* AuGa2MnRh2Ti2 (P-4m2), using the Ti2MnRh2CuGa2 cell parameters: PET-OMat-S (machine-learned potential) elastic tensor component C44 112.7 GPa, polycrystalline Poisson's ratio ν (Hill average) 0.366, v_L (polycrystal) 5.480 km s⁻¹, isotropic aggregate V_S 2.517 km s⁻¹, Θ_D (elastic) 352.2 K
* orthorhombic zinc tin nitride (Pna2_1): GGA-PBEsol average volume per atom 13.4 A^3/atom
* Ga2In (I4/mmm), ε_[100] = +1%, uniaxial: GGA-PBEsol calculated VBM–CBM gap 0.00 eV
* Cd3Sn2Se2Te3 (C2/m): r²SCAN N(E) within ~0.2 eV of E_F 0.079 states/eV per atom